| Compound | Symmetry | System | Theory | Remark | Result |
|---|---|---|---|---|---|
| wurtzite ZnO | P63mc | Si on Zn's site next to a vacancy of Zn, charge 0, C1 symmetry | RPBE at r²SCAN's lattice | further local modes may be missing | average distance between the defect Si atom and 4 neighboring O atoms 1.664 Å |
| A-type lanthana | - | Y atom occupying a La lattice site paired with a Si atom occupying a La lattice site, net charge +1, C1 with pseudo-Cs symmetry | HSE06 at r²SCAN's lattice | - | average distance between the defect Si atom and 4 neighboring O atoms 1.654 Å |
| m-zirconium dioxide | - | Si atom occupying a Zr lattice site paired with a Ge atom occupying a Zr lattice site, defect charge -2, C1 point symmetry | RPBE at r²SCAN's lattice | the structure may be metastable in r2SCAN | average distance between the defect Si atom and 4 neighboring O atoms 1.664 Å |
| θ-Al2O3 | C2/m | Si on Al's site, charge +1, Cs symmetry | DFT (r2SCAN) | - | average distance between the defect Si atom and 4 neighboring O atoms 1.649 Å; total spin moment m$_{spin}$ 0 Bohr magnetons |
| bixbyite indium(III) oxide | #206 | Si atom occupying an In lattice site paired with an Al atom occupying an In lattice site, defect charge +1, C1 point symmetry | HSE06 at r²SCAN's lattice | the structure may be metastable in r2SCAN; the defect has a further local mode, which wasn't calculated | average distance between the defect Si atom and 4 neighboring O atoms 1.683 Å; average distance between the defect Al atom and 2 neighboring O atoms 1.846 Å |